First-principles data

Compound, Symmetry, Case, Method, Remark, Result
MgNb₂S₄, #58, "neutral niobium on the magnesium site (NbMg), 28 atoms/cell", DFT-PBEsol, "doubtful: a missing or small moment may come from starting with too little spin, or none", cell spin magnetic moment 1 Bohr magnetons; largest local magnetic moment (spin contribution) 0.538 Bohr magnetons
SrMgAg₂In₂, #164, -, DFT-HSE06, -, computed band-gap energy 0.0 eV